r²SCAN run on a Si dangling bond (backed by two Si and one O) near the interface of Al2O3 on Si(001), 0.6 Å into the Si from interface 1, the upper (001) face of Si against Al2O3, total charge 0, reaction: Si-H + H2O → Si-OH + H2 (remark: one path at one site in one model; not checked against measurements) finished: initial-state energy EIS referenced to the isolated neutral passivated dangling bond and H2O(g) = -0.27 eV, transition-state energy ETS referenced to the isolated neutral passivated dangling bond and H2O(g) = 1.04 eV, relative energy of the final state (zero = neutral passivated site alone + H2O gas) = -0.26 eV